First-principles data

Within GGA-PBEsol, the In_Zr defect in Co7Zr4Ge6 in Im-3m (site fraction 1/8) is found to have a DOS near E_F (about ±0.4 eV) of 0.555 states/eV per atom.

The Ge_Mn^0 defect (next to 3 Al, 2 Ge and 7 Mn) in AlMn4Ge in Pmc21 (24-atom supercell) was studied in HSE, where its DOS near E_F (about ±0.4 eV) equals 0.405 states/eV per atom, its spin polarization ratio near the Fermi energy equals -33.22 %, its total magnetization of the cell equals 54.44 Bohr magnetons and its largest atomic spin magnetic moment equals 3.941 Bohr magnetons.

Within r²SCAN, the Sb_Si defect in zircon (ZrSiO4) (site fraction 1/6) is found to have a total magnetization of the cell of 1 Bohr magnetons and a largest atomic spin magnetic moment of 0.135 Bohr magnetons.

Within HSE12s, MgBa2As2 in Cmc21 is found to have a calculated band gap E_g of 1.44 eV.

The (11-20) surface of MgV4GaC2 in P-6m2 (7.3 Å film) was studied in r²SCAN, where its DOS near E_F (about ±0.2 eV) equals 0.730 states/eV per atom.

Sn2Ni3Au2 in R-3m was studied in r²SCAN, where its DOS near E_F (about ±0.4 eV) equals 0.472 states/eV per atom.

The Se_As defect (next to 4 Al) in Al2Ga3As3Sb2 in C2 (site fraction 1/9) was studied in r2SCAN+D3(BJ)-ATM+SOC (remark: doubtful: it includes the strain energy of another functional's geometry), where its energy of substitution equals 0.51 eV.

Within PET-OMat-S (machine-learned potential), AlAuHf in P-6m2 is found to have a formation energy per atom of -0.56 eV atom⁻¹.

the (101) tetragonal AlNaH4 surface (9.0 Å thin film) was studied in HISS (remark: doubtful: it includes the strain energy of another functional's geometry), where its surface formation energy equals 0.22 J/m^2.

Ni3TiSi4 in Pm was studied in r²SCAN, where its a-axis length equals 5.584 Å, its b lattice parameter equals 2.938 Å and its lattice parameter c equals 6.257 Å.

The (110) surface of Y5PdIn4 in P4/mmm (5.0 Å film) was studied in HSE (remark: doubtful: it includes the strain energy of another functional's geometry), where its surface formation energy equals 0.93 J/m^2.

Within HSE, In3Al2N4As in Cm is found to have a calculated band gap E_g of 0.00 eV.

the (11-20) HfMgAs2 surface in R3m (3.8 Å thin film) was studied in r²SCAN, where its calculated minimum direct energy gap equals 0.861 eV.

the (010) NiNaO2 surface in P21/c (6.0 Å thin film) was studied in HSE, where its ionization potential (IP) equals 5.09 eV.

Within HSE, the (11-20) Cu2AgNi surface in R-3m (5.2 Å thin film) (remark: doubtful: it includes the strain energy of another functional's geometry) is found to have a surface formation energy of 0.91 J/m^2.

Within SevenNet-0 (machine-learned potential), InPd8 in I4/mmm is found to have a volume of 16.0 Å³ per atom.